DFT results

We ran r²SCAN on the W_Si substitutional defect at the (110) twin boundary in MnP-type NiSi (areal solute density 1/0.68 nm⁻²) (remark: not checked against measurements) and found that its ΔE<sub>seg</sub> for the lowest-energy segregation site, bulk NiSi substitutional reference (negative = attractive) is -1.41 eV.